polar orthorhombic (space group No. 29) Hf<sub>0.5</sub>Zr<sub>0.5</sub>O<sub>2</sub> co-substituted with Y (3.12% of cation sites) and Gd (3.12% of cation sites) plus compensating O-site vacancies (1.56% of O sites) (zero stress, single Hf<sub>15</sub>Zr<sub>15</sub>YGdO<sub>63</sub> SQS, homogeneous polarization switching via Pbcm, O ions crossing the cation planes) was studied in HSE06 on r2SCAN+rVV10 geometries (remark: 4f levels left out), where its computed band gap E<sub>g</sub> (at the transition state) equals 4.9 eV.
Within transition-state theory on ωB97M(2)//ωB97M-V with Lindemann falloff, the gas-phase reaction Sc(acac)3 → Sc(CH3C(O)CHC(CH2)O)(acac) + Hacac (Hacac: acetylacetone (enol), acac: acetylacetonate) (remark: the same calculation in ωB97M-V missed its lab check on main-group rates; the saddle lies below the separated products) is found to have a log10 of the upper-bound first-order rate constant (s⁻¹) at 300 °C under 100 Pa of N<sub>2</sub> of -7.3.
Within transition-state theory on rev-vdW-DF2//r2SCAN+rVV10, the reaction O-[C3H7Cl2Si]* + MoCl5 → O-MoCl4* + [C3H7Cl2Si]Cl at a full inhibitor layer of trichloro(propyl)silane (bound by Si(nPr)Cl3 + H* → SiC3H7Cl2* + HCl; 2.7 per nm²), less one molecule per cell, on a-Al<sub>2</sub>O<sub>3</sub> with an OH site density of 7.2 sites/nm² (supercell area 1.11 nm², p<sub>gas</sub> = 10 Pa) (remark: not checked against measurements; an unconfirmed saddle; one patch of a glass that a learned potential made; the slab has a lower form; with estimated vibrations) is found to have a log10 of the forward rate constant from the adsorbed state (s⁻¹) at 400 °C of 1.4.
Tetrakis(dimethylamido)hafnium adsorbed on a full inhibitor layer of butyl(dimethylamino)dimethylsilane (bound by SiMe2(nBu)(NMe2) + H* → SiC6H15* + C2H7N; 2.1 per nm²), less one molecule per cell, on a-SiO<sub>2</sub> with an OH site density of 4.1 sites/nm² (supercell area of 1.45 nm²) was studied in rev-vdW-DF2//r2SCAN+rVV10 (remark: not checked against measurements; one patch of a glass that a learned potential made; the slab has a lower form), where its E<sub>ads</sub> of the molecule (negative = bound) equals -1.02 eV.
Within r2SCAN with HSE06 band edges, S<sub>N</sub> in Si<sub>2</sub>ON<sub>2</sub> [Cmc2<sub>1</sub>] (remark: a charge may not be stable; the host's gap may be too narrow; the carriers probably lie mostly on the host's atoms; this method missed its lab check) is found to have a (-/2-) double acceptor level above the valence band of 5.59 eV and a (-/2-) double acceptor level below the conduction band of 1.02 eV.
Within r2SCAN+rVV10, polar o-Hf<sub>0.5</sub>Zr<sub>0.5</sub>O<sub>2</sub> with 9.38% of the cations replaced by Mg and 4.69% of the O sites left vacant as compensation (cell and ions relaxed to zero stress, single Zr<sub>15</sub>Hf<sub>14</sub>Mg<sub>3</sub>O<sub>61</sub> SQS cell) (remark: not checked against measurements) is found to have a mean electronic dielectric constant of 4.69.
Within HSE06 on r2SCAN geometries, a Ga atom (with a share of the trapped electrons; neighbours O at 1.82, 1.96 and 1.97 Å; nearest metal Ga at 2.42 Å; 1.64 Å from the defect) at an O vacancy (charge 0; the missing O was bonded to 2 Ga and 2 Zn; nearest metals Ga at 1.6 Å, Ga at 1.7 Å, Zn at 2.6 Å, Zn at 2.8 Å and Zn at 3.3 Å) in gallium zinc oxide (amorphous, 1 Ga per 2 Zn) (remark: such values missed their lab check; a learned potential made the glass; includes a lasting rearrangement of the glass; the sign means little, as η is near 1) is found to have a ⁷¹Ga quadrupole coupling constant (C_Q) of -21.0 MHz and a quadrupolar asymmetry of 0.93.
Within r2SCAN+rVV10, t-phase HfO<sub>2</sub> (P42/nmc) with 6.25% Yb (cation-site basis) and 1.56% compensating O vacancies (O-site basis) (cell and ions relaxed to zero stress, single Hf<sub>30</sub>Yb<sub>2</sub>O<sub>63</sub> SQS cell) is found to have an average Bader charge of Yb of 2.24 e, an average Bader charge of Hf of 2.74 e and an average Bader charge of O of -1.37 e.
A Br atom (bonded to Ge; one of 4 alike) of gaseous germanium tetrabromide (GeBr4) (isolated gas-phase molecule) was studied in r2SCAN on r2SCAN+rVV10 geometries, where its Bader atomic charge q(Br) in the electronic ground state equals -0.38 e and its atoms-in-molecules (AIM) charge on Br with the core vacancy present and its charge counted equals 0.22 e.
C15 MgCu<sub>2</sub> was studied in PBEsol (remark: not checked against measurements), where its spin-summed Fermi surface area equals 37.8 Å⁻², its ⟨v<sub>F</sub>⟩ equals 9.24 ×10⁵ m/s and its N(E<sub>F</sub>) equals 0.388 states/(eV atom).
An O atom (bonded to 3 In and 1 Zn; 2.96 Å from the defect) at an O vacancy holding two H (charge 0; as two H on metals; the missing O was bonded to 2 In, 1 Ga and 1 Zn; nearest metals Ga at 2.0 Å, In at 2.4 Å, Zn at 2.4 Å, In at 2.5 Å and In at 3.2 Å) in amorphous In-Ga-Zn-O (In:Ga:Zn = 4:1:1) was studied in r²SCAN (remark: not checked against measurements; a learned potential made the glass; with the core hole its sign may differ), where its initial-state O 1s core-level binding energy shift relative to the O average in the defect-free film equals 0.03 eV and its initial-state ΔBE(O 1s) vs. the same atom without the defect equals 0.08 eV.
rutile TiO2 with 3 Zr for Ti in 8 formula units (one quasi-random cell, stress-free, space group Cm) was studied in PBEsol (remark: not checked against measurements), where its minimum Γ-point optical phonon wavenumber (24-atom cell, without LO/TO splitting) equals 55 cm-1 and its highest long-wavelength optical phonon frequency (24-atom cell, no longitudinal-transverse splitting) equals 799 cm-1.
Within r²SCAN, a Ga atom (bonded to 4 O; 3.18 Å from the defect) at interstitial H (charge -1; as H on metal; nearest metals In at 1.9 Å, In at 2.0 Å, Ga at 2.8 Å, Ga at 3.2 Å and In at 3.4 Å) in indium gallium oxide (amorphous, 3 In per 1 Ga) (remark: such values missed their lab check; a learned potential made the glass; usually not the lowest form at this charge; the sign means little, as η is near 1) is found to have a ⁷¹Ga quadrupole coupling constant (C_Q) of -17.8 MHz and a quadrupolar asymmetry of 0.95.
Within r2SCAN on r2SCAN+rVV10 geometries, a Cl atom (bonded to Ru of the surface) of reacted SOCl2 (split into OS (on Ru) and 2 × Cl (on Ru)) on 0.25 ML O(hcp)/Ru(0001)-(2×2) (adsorption density 0.99 nm⁻²) (remark: other products may be lower) is found to have a Bader atomic charge q(Cl) in the electronic ground state of -0.46 e, an atoms-in-molecules (AIM) charge on Cl with the core vacancy present and its charge counted of 0.03 e and a Bader electrons gained by the adsorbate upon core-hole creation (overestimates the charge transfer) of 0.60.
Within r2SCAN+rVV10, an uncharged 180° domain wall in an SnS-type monolayer of SnSe (at -2% strain along the armchair axis with the other axis held, started on a row with an upper metal, two walls per 6 cells) (remark: not checked against measurements; the wall may be at a saddle, and functionals differ widely) is found to have a DW energy E<sub>DW</sub> (negative if the striped state is preferred) of 27.96 meV/Å and a ratio of the peak polar displacement between domain walls to that of the monodomain layer of 0.44.
A surface Mo atom (bonded to O and 10 Mo, and to O and C of the adsorbate; 1.2 Å below the adsorbate-free surface's top heavy atom; one of 2 alike) beside intact adsorbed tricarbonyl(1,3-cyclohexadiene)ruthenium on Mo(110) with one threefold-site O atom per two top-layer Mo atoms (2×1 periodicity) (adsorption density 0.89 nm⁻²) was studied in r2SCAN on r2SCAN+rVV10 geometries (remark: at best metastable, as a reacted form is lower), where its Bader atomic charge q(Mo) in the electronic ground state equals 0.62 e and its atoms-in-molecules (AIM) charge on Mo with the core vacancy present and its charge counted equals 0.16 e.
A Zn atom (bonded to 4 O; 3.92 Å from the defect) at interstitial H (charge -1; as H on metal; nearest metals Zn at 1.7 Å, Zn at 1.7 Å, Zn at 2.5 Å, Zn at 2.7 Å and Zn at 2.8 Å) in indium zinc oxide (amorphous, 1 In per 3 Zn) was studied in HSE06 on r2SCAN geometries (remark: such values missed their lab check; a learned potential made the glass; usually not the lowest form at this charge), where its ⁶⁷Zn quadrupolar coupling constant C_Q equals 15.2 MHz.
a free-standing (001) slab of tetragonal (P42/nmc) Hf<sub>0.5</sub>Zr<sub>0.5</sub>O<sub>2</sub> with 4 cation layers (indexed on a 3.6 × 3.6 × 5.2 Å cell, Hf and Zr in alternate planes, in-plane lattice relaxed, with areas as cut, bare) was studied in LDA on r2SCAN+rVV10 geometries (remark: not checked against measurements), where its polymorph energy of the bulk from which the slab was cut, measured from the monoclinic (P21/c) bulk equals 84.5 meV per cation.
B<sub>i</sub> in W [Im-3m] was studied in r2SCAN + defect scattering theory (remark: spin-orbit coupling would change it), where its specific residual resistivity (dilute limit) equals 6.35 μΩ cm per at.%.
Within HSE06 on r2SCAN geometries, an O atom (bonded to 2 In, 1 Ga and 1 Zn at 1.93 to 2.33 Å) in amorphous InGaZnO<sub>4</sub> with a low mass density of 5.24 g cm⁻³ (defect-free, melt-quenched sample 7) (remark: such values missed their lab check; a learned potential made the glass; the sign means little, as η is near 1) is found to have a ¹⁷O C_Q of -2.53 MHz.
the Co_W-V_S defect pair in a free-standing 2H-WS<sub>2</sub> monolayer was studied in r2SCAN+rVV10 (remark: not checked against measurements), where its formation energy when neutral (from hcp Co, bcc W and α-S) equals 5.32 eV.
Within LDA, MgO in the rock-salt structure (I4/mmm phase, (001) film, biaxial strain of -2%, a ≤ b in pseudocubic notation) (remark: the same calculation in r2SCAN+rVV10 missed its lab check; r2SCAN+rVV10 missed a lab check of how strain shifts anatase's soft mode) is found to have an ω<sub>soft</sub> (E ∥ a) of 481 cm-1, a soft-mode frequency ω<sub>s</sub> in the b direction of 481 cm-1, a frequency of the soft mode polarized along c of 362 cm-1, a soft-mode share of the a-axis lattice permittivity of 1, a relative weight of the soft mode in the phonon part of the permittivity (E ∥ b) of 1 and a Δε<sub>soft</sub>/ε<sub>ion</sub> along c of 1.
Within ωB97M-V/SMD//B3LYP-D4 with 12 explicit outer waters, aqueous [Ru(H2NSO3)(H2O)5]²⁺ (octahedral, doublet, ligand bound by 1 amide N; ligand, in any protonation state: sulfamate) is found to have a combined IAO charge of all outer-sphere H2O molecules of 0.77 e.
As on O's site in monoclinic HfO2 [P21/c] (on the O site with 3 Hf neighbours at a mean 2.08 Å, net spin 1 μB at charge +2 and 0 μB at charge +1, in a metastable form at charge +1) was studied in r²SCAN (remark: it has rearranged away from the named sites; one charge is never the lowest (negative U); such barriers missed their lab check, and real ones can be far lower), where its classical electron-capture energy barrier from the crossing of the configuration-coordinate curves, initial charge +2 equals 0.85 eV and its nonradiative electron capture barrier in the Marcus approximation, charge state +2 before capture equals 0.82 eV.
a stack of monoclinic ZrO2(010) between TiN(001) electrodes with 5.5 more O per nm² was studied in HSE06 (remark: one small model of the interface), where its ΔN<sub>Bader</sub>/A of the electrode (positive for electrons gained) equals -6.41 per nm².
the reaction Ti(C2H4)I3* → TiI3* + C2H4* on Al-terminated γ-TiAl(110) was studied in r2SCAN+rVV10//rev-vdW-DF2 (remark: the same calculation in rev-vdW-DF2 missed its lab check; the energy of spin polarization is rev-vdW-DF2's; the slab's lower magnetic state isn't used), where its energy barrier for the surface reaction from the adsorbed initial state equals 0.56 eV.
Within RPBE//r2SCAN+rVV10, the etch step (*Si)GeH3 + HF(g) → *SiH + GeH3F(g) (HF breaking the last Ge-Si back bond) on Si(111) whose top-layer Si atoms each carry one H (cell area 1.15 nm²) (remark: not checked against measurements) is found to have an adsorption energy of the unreacted molecule (negative = exothermic) of 0.01 eV, a reaction energy at infinite separation of both reactants and products of -0.22 eV, a reaction energy with products still adsorbed, relative to the separated reactants of -0.16 eV and a desorption energy of the gaseous reaction product of -0.06 eV.
Within detailed balance with unit sticking on RPBE//rev-vdW-DF2, IrI3 on the mixed aluminum/iridium-terminated IrAl (110) surface (remark: the same calculation in rev-vdW-DF2 missed its lab check on binding energies; some starts fell apart, so it may be short-lived) is found to have a log₁₀ of the desorption rate coefficient in s⁻¹ at 200 °C of -22.3, a log₁₀ of the desorption rate coefficient in s⁻¹ at 300 °C of -15.1 and a log₁₀ of the desorption rate coefficient in s⁻¹ at 400 °C of -10.1.
Within transition-state theory on r2SCAN+rVV10, one CO2 molecule in porous organosilicate glass (SiCOH) with two methyl groups to three Si (modelled as Si27C18O45H54) (at one cell's bottleneck, centred 2.68 Å from the nearest atom of the undisturbed glass, closest contact C to H 2.72 Å) (remark: not checked against measurements; the glass is a bond-switching model; may hold only below about 10^5 Pa; a lower path may be missing; uncertain by an order of magnitude or more; a real film may be far more permeable) is found to have a log_10 of the 25 °C dilute-gas permeability through that cell, expressed in mol s⁻¹ m⁻¹ Pa⁻¹ of -10.9.
V<sub>O</sub>–Mg<sub>In</sub> in bixbyite In<sub>2</sub>O<sub>3</sub> [Ia-3] (defect charge +1, In site with CN = 6, host d(In–O) = 2.13–2.23 Å) was studied in r²SCAN, where its Bader charge on a single In atom at 4.0 Å from the defect centre equals 1.92 e, its Bader charge on a single In atom at 4.1 Å from the defect centre equals 1.93 e, its Bader charge on a single In atom at 4.2 Å from the defect centre equals 1.94 e and its Bader charge on a single O atom at 5.2 Å from the defect centre equals -1.28 e.
An O atom (bonded to 2 In and 2 Zn; 3.37 Å from the defect) at an O vacancy holding one H (charge +1; as H on metal; the missing O was bonded to 2 In, 1 Ga and 1 Zn; nearest metals Ga at 1.9 Å, Zn at 2.5 Å, In at 2.7 Å, In at 3.1 Å and In at 3.6 Å) in amorphous In-Ga-Zn oxide (In:Ga:Zn = 3:2:1) was studied in LAK on r2SCAN geometries (remark: such values missed their lab check; a learned potential made the glass), where its ¹⁷O C_Q equals 1.85 MHz.
(11-20) cleavage of WC [P-6m2] (WC-type) was studied in r²SCAN (remark: this method missed its lab check; r2SCAN probably overstates the clean faces' magnetism; leaves out plastic flow and lattice trapping), where its lowest mode-I Griffith critical stress intensity K<sub>G</sub> among all crack-front directions equals 2.30 MPa m^0.5 and its ideally brittle (Griffith) mode I toughness, maximised over crack front orientation equals 2.45 MPa m^0.5.